At the RPBE//rev-vdW-DF2 level, the reaction Sc(CH3CH(CH2)CH3)Cp2* → Sc(CH3C(CH2)CH3)Cp2* + H* on Al/Sc-terminated Al3Sc(111) (remark: a pose with a barely broken bond is lower) shows an activation energy from the adsorbed reactant of 0.39 eV. According to optB88-vdW//r2SCAN+rVV10, the reaction O-H* + butanal → O-(butanal·H)* on a-HfO2 with a surface OH coverage of 6.7 per nm² (1.19 nm² cell) (remark: not checked against measurements; includes a surface proton's move; one patch of a glass that a learned potential made; other bonds change too) has a final-state energy with products adsorbed, relative to reactants at infinite separation of -0.62 eV. According to harmonic transition-state theory on RPBE//rev-vdW-DF2, SiO* dissociation to O* and Si* on the Rh(111) surface has a log10 of the forward rate constant in s⁻¹ at 200 °C of -2.4, a log10 of the forward rate constant in s⁻¹ at 300 °C of 0.2, a log10 of the forward rate constant in s⁻¹ at 400 °C of 2.0, a base-10 logarithm of the per-site reverse rate constant in s⁻¹ at 300 °C and unit coverages of 7.1 and a log10 of the reaction probability per gas-surface collision at 300 °C of 0.0. According to ωB97M-V//ωB97X-D3(BJ), the gas-phase formation of IrH(acac)(CH3)(CO)2 from Ir(acac)(CO)2 and CH4 via oxidative addition (acac: acetylacetonate) (remark: this method missed its lab check on transition metals' reaction enthalpies; a species has a lower, rearranged form) has a reaction enthalpy ΔH_r (298 K) of 50.3 kJ/mol, a reaction Gibbs free energy (T = 100 °C, p = 1 bar) of 98.2 kJ/mol, a reaction Gibbs free energy (T = 200 °C, p = 1 bar) of 111.5 kJ/mol, a reaction Gibbs free energy (T = 300 °C, p = 1 bar) of 124.7 kJ/mol and a reaction Gibbs free energy (T = 400 °C, p = 1 bar) of 137.7 kJ/mol. According to PBE0-D3(BJ)//ωB97X-D3(BJ), dissociative electron ionisation of an isolated PH2Cl molecule into PHCl⁺, atomic hydrogen and 2 outgoing electrons (remark: not checked against measurements) has a thermochemical threshold at 0 K of 12.33 eV. According to ωB97M-V//ωB97X-D3(BJ), the electron-impact fragmentation of ZrHF gas into the cation ZrF⁺ and the atomic anion H⁻ (remark: not checked against measurements) has a thermochemical threshold at 0 K of 8.95 eV. According to r2SCAN+rVV10, wurtzite-structure Al0.67Sc0.33N with 8.33% of its cation sites occupied by La (stress-free, one quasi-random Al28Sc16La4N48 cell) (remark: this method missed its lab check) has a high-frequency dielectric constant perpendicular to the c axis of 5.46 and an extraordinary component of the high-frequency dielectric tensor, E ∥ c of 5.58. At the HSE06-D3(BJ)//r2SCAN+rVV10 level, the reaction Ca(acac)* + F* → Ca vacancy + CaF(acac)(g) at a top Ca atom (originally bonded to 7 F) on CaF2(111) surface (1.52 nm² cell) (remark: not checked against measurements) shows an energy required for desorption of the etch product of 5.45 eV.